AuAl2 [Fm-3m], bound Cl–vacancy pair, with the vacancy on the Au site,, Cl in 8-fold Al coordination | r2SCAN+rVV10 on rescaled r2SCAN geometries (remark: not checked against measurements) | interstitial Cl–vacancy binding energy without zero-point correction (positive = attractive) 2.87 eV
RuSi [Pm-3m], bound Cl–vacancy pair, with the vacancy on the Ru site,, Cl with 6 Si and 2 Ru neighbors | RPBE on rescaled r2SCAN geometries (remark: not checked against measurements; the small cell strains the interstitial, raising its energy) | interstitial Cl–vacancy binding energy without zero-point correction (positive = attractive) 4.37 eV | Cl–vacancy binding energy (relative to interstitial Cl, positive for attraction, with r2SCAN ZPE correction) 4.38 eV
TaN [P-62m], bound Cl–vacancy pair, with the vacancy on the N site,, Cl with 5 Ta and 4 N neighbors | DFT-r2SCAN (remark: not checked against measurements; the small cell strains the interstitial, raising its energy) | interstitial Cl–vacancy binding energy without zero-point correction (positive = attractive) 3.60 eV | ZPE-corrected binding energy of interstitial chlorine to the vacancy (positive for attraction) 3.60 eV
ZrN [Fm-3m], Cl trapped at a vacancy of Zr, Cl next to 6 N and 4 Zr | PBEsol on rescaled r2SCAN geometries (remark: not checked against measurements; the small cell strains the interstitial, raising its energy) | interstitial Cl–vacancy binding energy without zero-point correction (positive = attractive) 3.55 eV | Cl–vacancy binding energy (relative to interstitial Cl, positive for attraction, with r2SCAN ZPE correction) 3.57 eV